With rev-vdW-DF2, we obtain for the decomposition of adsorbed cyclo[CH(SiI)CHCHCHCH] to adsorbed cyclo[CH(Si)CHCHCHCH] and adsorbed I on Si-terminated RhSi(011) (MnP structure type, cell axes b < a < c) (remark: not checked against measurements) a reaction energy (each species adsorbed separately) of 0.35 eV. With r2SCAN+rVV10, we obtain for monoclinic (P21/c) ZrO2 with Sb on 6.25% of the cation sites and compensating vacancies on 1.56% of the O sites (stress-free, one quasi-random Zr30Sb2O63 cell) (remark: not checked against measurements) an energy relative to the polar Pca21 phase of -19.0 meV per formula unit.